Relaxed structures from a DFT study of the reaction Al-N-H* + TiCl4 → Al-N-TiCl3* + HCl (next cycle's ligand exchange; following N-H* + AlMe3 → N-AlMe2* + CH4 and then N-AlMe2* + NH3 → N-AlMe(NH2)* + CH4 and then N-AlMe(NH2)* + NH3 → N-Al(NH2)2* + CH4; the grafted Al is bonded to one N and two NH2 of the surface) on β-Si3N4(0001) with 6.0 NH2 and 6.0 NH per nm²

They can include metastable forms, forms that only their symmetry keeps from distorting, and reference structures, such as a clean host or a free molecule. Many lattices were held, and may come from another functional. Learned potentials proposed many of the starting structures, and made any amorphous part.

A slab (1 Al, 3 Cl, 47 H, 71 N, 45 Si and 1 Ti atoms), relaxed in r2SCAN+rVV10 with the first 60 atoms held:
168
Lattice="13.1581 0 0 -6.5791 11.3953 0 0 0 27.5" pbc="T T F"
H 10.907 0.976 6
H 6.859 1.361 6
H 1.971 1.461 6
H 4.328 4.775 6
H 0.28 5.159 6
H 8.55 5.26 6
H -2.251 8.573 6
H 6.859 8.958 6
H 1.971 9.058 6
H 4.546 1.866 6.36
H -0.657 2.727 6.36
H 9.268 3.005 6.359
H -2.033 5.664 6.36
H 5.922 6.525 6.36
H 2.69 6.803 6.359
H 4.546 9.463 6.36
H -0.657 10.323 6.36
H -3.89 10.602 6.359
N 8.772 0 7.197
Si 10.487 0.212 7.197
Si 7.731 1.378 7.197
Si 1.52 2.207 7.197
N -0.203 2.392 7.197
N 4.609 2.426 7.197
N 8.752 2.779 7.197
N 2.193 3.798 7.197
Si 3.908 4.011 7.197
Si 1.152 5.177 7.197
Si 8.099 6.006 7.197
N -1.97 6.225 7.197
N 6.376 6.19 7.197
N 2.173 6.577 7.197
N -4.386 7.597 7.197
Si -2.672 7.809 7.197
Si 7.731 8.975 7.197
Si 1.52 9.804 7.197
N -0.203 9.989 7.197
N 4.609 10.023 7.197
N -4.406 10.375 7.197
N 4.386 0 8.649
N 10.985 1.02 8.649
N 1.97 1.372 8.649
N 6.782 1.406 8.649
Si 5.059 1.591 8.649
Si -1.152 2.42 8.649
Si 9.251 3.586 8.649
N -2.193 3.798 8.649
N 4.406 4.818 8.649
N 0.203 5.205 8.649
N 8.549 5.171 8.649
Si -1.52 5.39 8.649
Si 5.427 6.218 8.649
Si 2.672 7.384 8.649
N 4.386 7.597 8.649
N -2.173 8.617 8.649
N 1.97 8.969 8.649
N 6.782 9.003 8.649
Si 5.059 9.188 8.649
Si -1.152 10.017 8.649
Si -3.908 11.183 8.649
N 8.77 0.002 10.123
Si 10.491 0.206 10.096
Si 7.741 1.394 10.099
Si 1.507 2.205 10.103
N -0.216 2.399 10.091
N 4.613 2.406 10.092
N 8.756 2.8 10.097
N 2.192 3.797 10.133
Si 3.913 3.995 10.102
Si 1.156 5.185 10.104
Si 8.086 6.009 10.105
N -1.961 6.214 10.095
N 6.359 6.191 10.1
N 2.183 6.586 10.094
N -4.387 7.6 10.134
Si -2.664 7.798 10.105
Si 7.734 8.987 10.098
Si 1.509 9.808 10.093
N -0.217 9.976 10.1
N 4.609 10.013 10.091
N -4.4 10.387 10.095
N 10.982 1.026 11.533
N 6.795 1.413 11.549
Si 5.077 1.558 11.54
Si -1.164 2.421 11.548
Si 2.672 7.395 11.548
N 1.974 8.975 11.54
N 6.778 9.013 11.544
N 1.955 1.368 11.556
Si 9.244 3.613 11.559
N -2.194 3.809 11.648
N 4.41 4.794 11.563
N 0.216 5.23 11.562
N 8.532 5.188 11.563
Si -1.507 5.395 11.563
Si 5.414 6.205 11.561
N -2.171 8.59 11.569
Si 5.053 9.212 11.569
Si -1.145 9.979 11.574
Si -3.908 11.19 11.558
N 4.387 7.599 11.661
N -2.184 11.365 11.653
N -0.152 2.432 12.925
N 4.55 2.405 12.91
N 8.739 2.752 12.944
N 6.415 6.207 12.943
N -2.034 6.254 12.947
N 2.176 6.529 12.941
N 4.546 10.05 12.949
N -4.418 10.319 12.945
Si 10.5 0.231 12.996
Si 7.721 1.383 13.014
Si 1.539 2.209 13.018
Si 3.903 3.973 13.004
Si 1.144 5.161 13.027
Si 8.107 6.001 13.038
Si -2.701 7.824 13.035
Si 7.706 8.959 12.989
Si 1.592 9.841 12.98
N -0.117 9.979 12.96
N 8.786 0.034 13.151
N 2.198 3.801 13.172
N 8.741 7.604 13.195
H 4.137 1.779 13.602
H 9.51 2.674 13.612
H -0.486 3.112 13.61
H -2.436 5.616 13.635
H 2.911 6.52 13.644
H -3.64 10.225 13.605
H -0.448 10.68 13.629
H 5.969 6.627 13.755
N 10.919 1.175 14.381
N 6.72 1.272 14.415
N 2.107 1.392 14.424
N 0.152 5.09 14.431
N -2.284 8.744 14.43
N 2.278 9.035 14.406
N 6.642 9.122 14.42
H 11.894 1.411 14.511
N 4.447 4.706 14.473
N 8.659 5.193 14.451
H 1.987 8.062 14.488
Al 4.473 9.069 14.513
H 1.895 0.415 14.556
H 6.023 1.988 14.562
H 8.393 4.227 14.584
H 5.446 4.663 14.64
H -0.523 5.831 14.564
H -1.308 8.952 14.59
H 6.724 10.105 14.686
H 4.391 6.377 14.904
H 10.506 0.855 15.247
N 4.472 7.364 15.232
H 6.998 8.592 15.22
H 7.211 1.062 15.276
H 2.07 1.911 15.29
H 3.967 4.388 15.31
H 0.644 4.892 15.294
H 8.597 5.722 15.312
H -2.746 8.464 15.286
H 1.958 9.486 15.263
N 4.51 9.798 16.26
H 5.329 10.29 16.6
H 3.7 10.246 16.671
Ti 4.513 7.673 17.012
Cl 6.692 8.129 17.638
Cl 4.475 5.522 17.753
Cl 2.418 8.234 17.789
